* amorphous In-Ga-Zn oxide (In:Ga:Zn = 1:3:6), Ga atom (bonded to 4 O at 1.80 to 1.88 Å), defect-free, quenched sample 7: r2SCAN with semicore states (remark: such values missed their lab check; a learned potential made the glass) ⁷¹Ga C_Q -15.9 MHz
* amorphous 2:1:3 indium-gallium-zinc oxide, Ga atom (with a share of the trapped electrons; neighbours O at 1.84, 1.87 and 1.90 Å; nearest metal Zn at 2.45 Å; 2.87 Å from the defect) at an O vacancy holding one H (charge -1; as H on metal; the missing O was bonded to 2 In and 2 Zn; nearest metals In at 2.2 Å, In at 2.3 Å, Zn at 2.4 Å, Ga at 2.9 Å and Zn at 3.0 Å): HSE06 on r2SCAN geometries (remark: such values missed their lab check; a learned potential made the glass; it may ionize in a larger cell; metals trap two of the electrons, and in HSE06 such forms are almost never as stable as charge +1; the sign means little, as η is near 1) ⁷¹Ga C_Q 15.5 MHz, ηQ 0.97
* amorphous 1:1:2 indium-gallium-zinc oxide, Ga atom (bonded to 4 O; 3.69 Å from the defect) at an O vacancy holding two H (charge +2; as one H on metal and a hydroxyl; the missing O was bonded to 1 In, 1 Ga and 2 Zn; nearest metals Zn at 2.0 Å, Zn at 2.0 Å, In at 2.2 Å, Ga at 2.4 Å and Zn at 3.4 Å): r2SCAN (remark: such values missed their lab check; a learned potential made the glass) ⁷¹Ga C_Q 11.8 MHz, ηQ 0.76
* amorphous 1:4:1 indium-gallium-zinc oxide, Ga atom (bonded to 4 O; 3.92 Å from the defect) at an O vacancy holding one H (charge +1; as H on metal; the missing O was bonded to 2 Ga and 1 Zn; nearest metals Ga at 1.9 Å, Ga at 1.9 Å, Zn at 2.3 Å, Zn at 3.6 Å and Zn at 3.7 Å): r2SCAN (remark: such values missed their lab check; a learned potential made the glass; the sign means little, as η is near 1) ⁷¹Ga C_Q -24.8 MHz, ηQ 0.95
* amorphous 3:2:1 indium-gallium-zinc oxide, Ga atom (bonded to 4 O; to 5 O without the defect; 3.85 Å from the defect) at interstitial H (charge -1; as H on metal; nearest metals Ga at 1.6 Å, In at 2.3 Å, Zn at 2.7 Å, In at 2.8 Å and In at 3.3 Å): r2SCAN (remark: such values missed their lab check; a learned potential made the glass; usually not the lowest form at this charge) ⁷¹Ga C_Q 15.8 MHz, ηQ 0.58
* a-InGaO (In:Ga = 1:5), Ga atom (bonded to 4 O at 1.81 to 1.89 Å) (the higher in coupling of 2 such), quenched sample no. 3, free of defects: r2SCAN with semicore states (remark: such values missed their lab check; a learned potential made the glass) ⁷¹Ga C_Q -19.2 MHz
* amorphous Ga2O3, Ga atom (neighbours O at 1.82, 1.88 and 1.92 Å; H at 1.54 Å; nearest metal Ga at 3.15 Å; 1.54 Å from the defect) at an O vacancy holding one H (charge -1; as H on metal; the missing O was bonded to 3 Ga; nearest metals Ga at 1.7 Å, Ga at 1.9 Å, Ga at 2.1 Å, Ga at 3.1 Å and Ga at 3.3 Å): HSE06 on r2SCAN geometries (remark: such values missed their lab check; a learned potential made the glass; metals trap two of the electrons; includes a lasting rearrangement of the glass) ⁷¹Ga C_Q -26.8 MHz, ηQ 0.59
* amorphous 2:3:1 indium-gallium-zinc oxide, Ga atom (bonded to 4 O; 2.97 Å from the defect) at interstitial H (charge +1; as a hydroxyl; nearest metals Ga at 2.4 Å, In at 2.5 Å, Ga at 2.5 Å, Ga at 2.8 Å and Ga at 3.0 Å): HSE06 on r2SCAN geometries (remark: such values missed their lab check; a learned potential made the glass; includes a lasting rearrangement of the glass; the sign means little, as η is near 1) ⁷¹Ga C_Q 7.6 MHz
* a-GaZnO (Ga:Zn = 2:1), Ga atom (bonded to 4 O; 3.69 Å from the defect) at an O vacancy holding two H (charge 0; as two H on metals; the missing O was bonded to 2 Ga and 1 Zn; nearest metals Ga at 1.7 Å, Ga at 1.9 Å, Zn at 2.0 Å, Zn at 3.0 Å and Ga at 3.1 Å): LAK on r2SCAN geometries (remark: such values missed their lab check; a learned potential made the glass) ⁷¹Ga C_Q -23.7 MHz
* a-InGaO (In:Ga = 1:1), Ga atom (bonded to 5 O at 1.87 to 2.02 Å), quenched sample no. 8, free of defects: r2SCAN with semicore states (remark: such values missed their lab check; a learned potential made the glass) ⁷¹Ga C_Q 16.7 MHz
* a-InGaO (In:Ga = 1:2), Ga atom (bonded to 4 O at 1.85 to 1.86 Å), quenched sample no. 6, free of defects: LAK on r2SCAN geometries (remark: such values missed their lab check; a learned potential made the glass; the sign means little, as η is near 1) ⁷¹Ga C_Q -12.1 MHz
* a-GaZnO (Ga:Zn = 1:2), Ga atom (with a share of the trapped electrons; neighbours O at 1.90, 1.96 and 1.97 Å; nearest metal Zn at 2.38 Å; 2.71 Å from the defect) at an O vacancy holding one H (charge -1; as H on metal; the missing O was bonded to 1 Ga and 2 Zn; nearest metals Zn at 1.3 Å, Zn at 2.0 Å, Ga at 2.7 Å, Ga at 3.2 Å and Ga at 3.4 Å): r2SCAN (remark: such values missed their lab check; a learned potential made the glass; metals trap two of the electrons, and in HSE06 such forms are almost never as stable as charge +1; the sign means little, as η is near 1) ⁷¹Ga C_Q 20.5 MHz, ηQ 0.99
* amorphous 1:2:1 indium-gallium-zinc oxide, Ga atom (with a share of the trapped electrons; neighbours O at 1.88, 1.89 and 1.93 Å; nearest metal Zn at 2.51 Å; 1.76 Å from the defect) at an O vacancy (charge 0; the missing O was bonded to 2 In and 1 Ga; nearest metals Zn at 1.5 Å, Ga at 1.8 Å, In at 2.2 Å, In at 2.4 Å and In at 3.7 Å): r2SCAN (remark: such values missed their lab check; a learned potential made the glass) ⁷¹Ga C_Q 16.0 MHz, ηQ 0.66
* a-GaZnO (Ga:Zn = 1:1), Ga atom (bonded to 4 O at 1.83 to 1.87 Å) (the lower in coupling of 2 such), quenched sample no. 7, free of defects: r2SCAN with semicore states (remark: such values missed their lab check; a learned potential made the glass) ⁷¹Ga C_Q 15.9 MHz
* am-InGaZnO4, Ga atom (bonded to 4 O; 3.54 Å from the defect) at an O vacancy with one H 2.1 Å away (charge -1; as H on metal; the missing O was bonded to 1 Ga and 2 Zn; the metals nearest to the vacant site are Zn at 1.4 Å, Ga at 1.6 Å, Zn at 2.8 Å, Zn at 3.4 Å and Zn at 3.6 Å): LAK on r2SCAN geometries (remark: such values missed their lab check; a learned potential made the glass; metals trap two of the electrons, and in HSE06 such forms are almost never as stable as charge +1) ⁷¹Ga C_Q 20.2 MHz
* amorphous Ga-Zn oxide (Ga:Zn = 5:1), Ga atom (bonded to 5 O at 1.82 to 2.04 Å), defect-free, quenched sample 3: LAK on r2SCAN geometries (remark: such values missed their lab check; a learned potential made the glass) ⁷¹Ga C_Q -15.8 MHz